Computed values

* Al2BP3O12 in No. 5: r2SCAN density 2.10 g/cm³, cohesive energy 5.90 eV/atom
* LuCr2Ga in No. 225: r2SCAN+rVV10 density 8.46 g/cm³, energy above competing phases 138 meV/atom, cohesive energy 3.99 eV/atom
* Tl2PbInCl5 in No. 5: optB86b-vdW density 5.68 g/cm³
* InGaO3 in No. 148: r2SCAN density 6.94 g/cm³, cohesive energy 4.68 eV/atom
* HgICl in Cmcm: r2SCAN+D4 density 5.65 g/cm³
* Ra2YPaO6 in Fm-3m: r2SCAN density 8.28 g/cm³, energy above competing phases -96 meV/atom, cohesive energy 6.63 eV/atom
* In3SeS2 in Cm: r2SCAN+rVV10 density 4.92 g/cm³, energy above competing phases 11 meV/atom, cohesive energy 3.48 eV/atom
* Ba3Zn2As4 in C2/m: r2SCAN density 5.52 g/cm³, energy above competing phases 5 meV/atom, cohesive energy 3.33 eV/atom, states at Fermi level 0.09 per eV per atom
* LiCaHg in No. 44: PBEsol density 5.76 g/cm³, states at Fermi level 0.66 per eV per atom
* Ag2BeCl6 in C222: r2SCAN+rVV10 density 3.64 g/cm³, states at Fermi level 0.246 per eV per atom
* MgAl2GeAs4 in No. 121: r2SCAN+rVV10 density 3.98 g/cm³, cohesive energy 3.67 eV/atom
* bismuth niobate in No. 13: r2SCAN density 7.66 g/cm³, energy above competing phases 17 meV/atom, cohesive energy 5.63 eV/atom; vs lab value: BiNbO4 (phase not stated): density = 7.297 g/cm³ (from XRD lattice parameters)
* CsCl-type LiPd in No. 221: r2SCAN density 7.20 g/cm³, energy above competing phases 19 meV/atom, states at Fermi level 0.26 per eV per atom
* potassium gallium hydride in No. 141: r2SCAN+rVV10 density 2.19 g/cm³, energy above competing phases 12 meV/atom, cohesive energy 2.46 eV/atom
* LuMgRhPt in No. 216: PBEsol density 12.20 g/cm³, states at Fermi level 0.50 per eV per atom
* RhBi in No. 62: r2SCAN density 12.33 g/cm³, energy above competing phases -26 meV/atom, cohesive energy 4.05 eV/atom, states at Fermi level 0.55 per eV per atom; vs lab value: RhBi (P63/mmc): density = 12.5 g/cm³ (X-ray)
* Tl2Se2S in No. 36: r2SCAN+rVV10 density 7.03 g/cm³, energy above competing phases 54 meV/atom, cohesive energy 2.88 eV/atom
* platinum monogermanide in No. 194: r2SCAN density 12.98 g/cm³, energy above competing phases 33 meV/atom, cohesive energy 5.22 eV/atom, states at Fermi level 0.41 per eV per atom
* In(SH)S in No. 11: r2SCAN density 3.55 g/cm³, cohesive energy 3.17 eV/atom
* LiCdBr3 in No. 161: r2SCAN+rVV10 density 4.72 g/cm³, cohesive energy 2.77 eV/atom
* CsBaF3 in No. 148: r2SCAN density 4.14 g/cm³, cohesive energy 4.65 eV/atom
* CaMgRhH6 in No. 216: r2SCAN density 3.50 g/cm³, cohesive energy 3.02 eV/atom, states at Fermi level 0.204 per eV per atom
* CdSb2S3Br2 in C2/m: r2SCAN+D4 density 4.75 g/cm³, energy above competing phases 3 meV/atom
* yttrium niobate in No. 13: r2SCAN density 5.57 g/cm³, energy above competing phases -109 meV/atom, cohesive energy 7.11 eV/atom; vs lab value: YNbO4 (C2/c): density = 5.52 g/cm³